DFT results

gas-phase formation of NbH₂Cl₃ and HCl from NbHCl₄ and H₂ by protonolysis by ωB97X-D3(BJ) -> activation entropy at 298 K and 1 bar (from separated reactants, singlet path) -109.2 J/(mol K), zero-point contribution to the activation enthalpy (from separated reactants, singlet path) 7.6 kJ/mol
gas-phase formation of BBrI₂ and HBr from BBr₂I and HI by protonolysis by ωB97X-D3(BJ) -> activation entropy at 298 K and 1 bar (from separated reactants, singlet path) -140.3 J/(mol K), zero-point contribution to the activation enthalpy (from separated reactants, singlet path) -4.0 kJ/mol
the gas-phase ligand exchange Al(CH3)2Cl + SiH2I2 → Al(CH3)ClI + SiH2ICH3 by ωB97X-D3(BJ) -> activation entropy at 298 K and 1 bar (from separated reactants, singlet path) -194.6 J/(mol K), zero-point contribution to the activation enthalpy (from separated reactants, singlet path) 6.7 kJ/mol
the gas-phase abstraction Rh(EtCp)(chd) + Br → Rh(cyclo[CH2CHCHCHCHCH])(EtCp) + HBr, chd: 1,3-cyclohexadiene by ωB97X-D3(BJ) -> activation entropy at 298 K and 1 bar (from separated reactants, doublet path) -123.2 J/(mol K), zero-point contribution to the activation enthalpy (from separated reactants, doublet path) -19.6 kJ/mol
ligand-exchange pathway from Ti(CH₃)Cl₃ + SiH₂Cl₂ to TiH(CH₃)Cl₂ + SiHCl₃ in the gas phase by ωB97X-D3(BJ) -> activation entropy at 298 K and 1 bar (from separated reactants, singlet path) -168.9 J/(mol K), zero-point contribution to the activation enthalpy (from separated reactants, singlet path) 1.3 kJ/mol
the gas-phase protolysis RuF5 + (CH3)2NNH2 → Ru(CH3N(CH3)NH)F4 + HF by ωB97X-D3(BJ) -> activation entropy at 298 K and 1 bar (from separated reactants, quartet path) -164.0 J/(mol K), zero-point contribution to the activation enthalpy (from separated reactants, quartet path) -7.8 kJ/mol
the gas-phase oxidative addition RhH(PF3)3 + H2O → RhH2(OH)(PF3)3 by ωB97X-D3(BJ) -> activation entropy at 298 K and 1 bar (from separated reactants, singlet path) -149.6 J/(mol K), zero-point contribution to the activation enthalpy (from separated reactants, singlet path) -0.8 kJ/mol
ligand-exchange pathway from SnH₃Cl + SiH₄ to SnH₄ + SiH₃Cl in the gas phase by ωB97X-D3(BJ) -> activation entropy at 298 K and 1 bar (from separated reactants, singlet path) -122.1 J/(mol K), zero-point contribution to the activation enthalpy (from separated reactants, singlet path) 5.3 kJ/mol
gas-phase formation of SiBr₃OCH₂CH₃ and HBr from SiBr₄ and CH₃CH₂OH by protonolysis by ωB97X-D3(BJ) -> activation entropy at 298 K and 1 bar (from separated reactants, singlet path) -171.1 J/(mol K), zero-point contribution to the activation enthalpy (from separated reactants, singlet path) -0.1 kJ/mol
gas-phase formation of BBr(OH)₂ and HBr from BBr₂OH and H₂O by protonolysis by ωB97X-D3(BJ) -> activation entropy at 298 K and 1 bar (from separated reactants, singlet path) -152.2 J/(mol K), zero-point contribution to the activation enthalpy (from separated reactants, singlet path) 0.5 kJ/mol